amorphous SiO2 with 4.1 OH/nm², reaction MoOF4 → MoOF3* + F* at a full inhibitor layer of (dimethylamino)trimethylsilane (bound by SiMe3(NMe2) + H* → SiC3H9* + C2H7N; 2.8 per nm²), 1.45 nm² cell, gas at 10 Pa by transition-state theory on HSE06-D3(BJ)//r2SCAN+rVV10 (remark: not checked against measurements; a product has no bond to the surface, and might desorb; an unconfirmed saddle; one patch of a glass that a learned potential made; the product can fall back, so it assumes a further step that takes 1 s; the slab has a lower form; with estimated vibrations) => log10 of the net rate per site in s⁻¹ at 250 °C, for this reaction in the absence of competing ones -8.7, log10 of the net rate per site in s⁻¹ at 400 °C, for this reaction in the absence of competing ones -9.3, log10 of the net rate per site in s⁻¹ at 550 °C, for this reaction in the absence of competing ones -10.1
monoclinic HfO2 in P21/c, vacancy of O next to interstitial H, charge -1, at a 4-fold site of O, C1 symmetry, atom: the defect's H, with 3 Hf and 3 O as neighbours by r2SCAN => on-site IFC along the stiffest principal axis (rest of the lattice fixed) 8.08 eV/Å², self-force constant along the middle principal axis with the rest of the lattice frozen 4.58 eV/Å², on-site IFC (softest axis, other atoms fixed) 2.16 eV/Å², ΔZPE (H − D, harmonic approximation) 60 meV
a-InGaZnO4 (low density, 5.24 g/cc), O atom (bonded to 1 In, 1 Ga and 2 Zn; 3.50 Å from the defect) at interstitial H (charge -1; as H on metal; nearest metals In at 1.8 Å, In at 2.9 Å, Zn at 3.3 Å, In at 3.4 Å and Zn at 3.5 Å) by r2SCAN (remark: not checked against measurements; a learned potential made the glass; usually not the lowest form at this charge; without the cell's charged background, about 0.2 eV higher per unit of positive charge; with the core hole its sign may differ) => O 1s XPS binding energy shift (initial-state approximation) referenced to the mean of all O sites in the defect-free film -0.14 eV, initial-state chemical shift of the O 1s XPS binding energy from the same atom's defect-free value -0.03 eV
bare Ru(0001), C atom (in C14H17Ru; bonded to 2 H and C, and to 2 Ru of the surface) of the adsorbed product of the step Ru(EtCp)2 → C14H17Ru* + H* (Ru(EtCp)2 dissociates at a C-H bond of an ethyl's CH3), coverage 0.99 per nm² by r2SCAN+rVV10 (remark: the product may have lower forms) => shortest C–H bond length 1.11 Å, maximum C–H bond length 1.16 Å, C-C bond distance 1.54 Å, length of the shortest bond from carbon to surface ruthenium 2.16 Å, length of the longest bond from carbon to surface ruthenium 2.36 Å, z − z(top heavy atom of the adsorbate-free surface) 1.8 Å
clean Si(001)-2x1, rebonded SB-stepped, reaction GeH2(g) → GeH2* (addition to dangling bonds; the Ge atom bridges the two sites) at the two atoms of the upper terrace's last dimer (bare Si and bare Si), 4.73 nm² cell by r2SCAN+rVV10 (remark: this method missed its lab check on barriers; no saddle was found; the steps were kept buckled, though a level form with spins is lower in some methods) => E_a (relative to the path's starting point) 0.00 eV